Computed values

| compound | symmetry | case | functional | remark | surface energy per unit area [J/m2] |
|---|---|---|---|---|---|
| NiCu3 | C2/m | (010) surface, 6.3 Å film | EAM (force field) | - | 2.44 |
| rocksalt PbSe(001) slab | No. 225 | film thickness 12.4 Å | WC | doubtful: it includes the strain energy of another functional's geometry | 0.26 |
| orthorhombic PtAgCuZn(110) slab | No. 25 | film thickness 6.7 Å | r2SCAN | - | 1.18 |
| monoclinic Ga₂O₃(100) slab | - | film thickness 17.9 Å | PBEsol | - | 0.60 |
| rhombohedral ordered Mg₀.₂₅Zn₀.₇₅O(11-20) slab | No. 160 | film thickness 4.8 Å | PBEsol | - | 1.16 |
| monoclinic FeTi₂S₄(001) slab | No. 12 | film thickness 5.0 Å | MACE-MPA-0 (machine-learned potential) | - | 1.19 |
| tetragonal ZrSiSe(100) slab | No. 129 | film thickness 7.2 Å | PBEsol | - | 1.68 |
| tetragonal RuPt₄(110) slab | No. 139 | film thickness 5.9 Å | PBEsol | doubtful: it includes the strain energy of another functional's geometry | 2.52 |